Ca3GaO (space group No. 221) by HSE06 => density of states within about 0.4 eV of the Fermi level 0.461 states/eV per atom
Pt7Cu (space group No. 225) by HSE06 (remark: without LO-TO splitting) => top optical phonon 208 cm⁻¹